Computed values

We ran LAK on r²SCAN geometries on GaAlAs2:Zn (P-4m2, [Zn] = 3.4×10²⁰ cm⁻³, 3.12% of Al sites) (ordered alloy, neutral dopants in a periodic supercell, undoped r2SCAN lattice parameters, without SOC) (remark: not checked against measurements) and found that its Γ-valley energy relative to the conduction band minimum in the undoped host is 0.144 eV, its Γ-valley energy relative to the conduction band edge (doped minus undoped) is -0.003 eV, its undoped-host energy of the Γ–M conduction valley 0.94 of the way from Γ toward M, measured from the CBM is 0.248 eV and its doped-minus-undoped energy of the conduction valley at 0.94 of the way from Γ to M relative to the conduction band edge is 0.009 eV. We ran B3LYP-D4/C-PCM on the second intermediate in the aqueous cleavage of the Si-N bond of Si(NHSiH3)(OH)2-NHSiH3 (a cluster model of silicon nitride) by F⁻ with NH4⁺ (3 further explicit waters, etchant at 1 mol/L, its parts already together, associative path; at this point: adduct) and found that its length of the Si–N bond to the leaving group is 2.005 Å, its new Si–F bond length is 1.719 Å and its angle between the newly bound group and the leaving group at the reaction center is 178 deg. When an ordered monolayer of the thiol C10H5F17S (R-SH → RS* + ½ H2, R = 1H,1H,2H,2H-perfluorodecyl) on adsorbate-free Ni(111) surface (1-molecule cell, 2.75 molecules/nm²) is calculated with optB88-vdW on rev-vdW-DF2 geometries (remark: not checked against measurements), the average reaction energy per adsorbate (uncoated surface and gas as reference, negative = favourable) is -2.75 eV. When the band of the symmetric O-C stretch of CH bonded to two O (one mode per cell) at the reacting site after the step O-Ru(C5H5)* + HCOOH → O-Ru(O2CH)* + CpH (earlier: RuCp2 binds at O-H and loses Cp as CpH) on α-cristobalite SiO2(101) surface with 4.9 single silanol groups per nm² (lateral cell size 1.6 nm²) is calculated with rev-vdW-DF2 (remark: the product may have lower forms), the average length of the stretching bonds is 1.279 Å.